Within r2SCAN, LaAl2Si2 (space group P-3m1) is found to have a G of 44 GPa and an E of 110 GPa.
B4 Mn3 (space group Immm) was studied in r2SCAN, where its G equals 183 GPa and its E equals 439 GPa.
Within r2SCAN, KNaSnSi3As6 (space group P-1) is found to have a G of 18 GPa and an E of 45 GPa.
Hg1 Mg2 Po3 (space group Fdd2) was studied in r2SCAN, where its G equals 11 GPa and its E equals 30 GPa.
Within r2SCAN+rVV10, F20 Pb7 Sb2 (space group C2/m) is found to have a G of 21 GPa and an E of 56 GPa.
Within r2SCAN, garnet-type Na1.5Li1.5FeF6 is found to have a G of 25 GPa and an E of 64 GPa.
In1 O3 Sb1 (space group Pnma) was studied in r2SCAN+rVV10, where its G equals 61 GPa and its E equals 157 GPa.
Be2 Hf7 O16 (space group Fm-3m) was studied in r2SCAN, where its G equals 97 GPa and its E equals 249 GPa.
Within r2SCAN+rVV10, As4 Si3 (space group I-42m) is found to have a G of 45 GPa and an E of 109 GPa.
Within r2SCAN+U, Ba1 Cu11 O8 Y1 (space group P2221) is found to have a G of 19 GPa and an E of 52 GPa.
Within r2SCAN, Mn2SbTe (space group P-6m2) is found to have a G of 21 GPa and an E of 55 GPa.
Hg3GeTe5 (space group C2221) was studied in r2SCAN+rVV10, where its G equals 13 GPa and its E equals 33 GPa.
Within r2SCAN+rVV10, YGaSe3 (space group R3m) is found to have a G of 23 GPa and an E of 58 GPa.
Cu2 Si2 Th1 (space group I4/mmm) was studied in r2SCAN, where its G equals 79 GPa and its E equals 199 GPa.
O12 Sb3 Sn1 Tl2 (space group P312) was studied in r2SCAN+rVV10, where its G equals 50 GPa and its E equals 133 GPa.
Mn1 Pt1 Si1 (space group F-43m) was studied in r2SCAN, where its G equals 33 GPa and its E equals 91 GPa.
B2 N2 Ti3 (space group R-3m) was studied in r2SCAN, where its G equals 227 GPa and its E equals 535 GPa.
La3 Mn4 Sn4 Sr1 (space group Pm) was studied in r2SCAN, where its G equals 34 GPa and its E equals 86 GPa.
As1 Ga1 In1 Li1 S2 (space group Imm2) was studied in r2SCAN, where its G equals 25 GPa and its E equals 65 GPa.
C1 Lu5 N4 (space group P4/nmm) was studied in r2SCAN, where its G equals 129 GPa and its E equals 311 GPa.
Within r2SCAN, Be6 Cu7 (space group P4/m) is found to have a G of 68 GPa and an E of 178 GPa.
Within r2SCAN+rVV10, tungstenite (WS2) (space group P63/mmc) is found to have a G of 43 GPa and an E of 105 GPa. Measurements on WS2 (P63/mmc) find a Young's modulus of 302.4 GPa (monolayer).
Y3RuO (space group Pnma) was studied in r2SCAN, where its G equals 45 GPa and its E equals 117 GPa.
Within r2SCAN+rVV10, KReO4 (space group I41/a) is found to have a G of 16 GPa and an E of 40 GPa.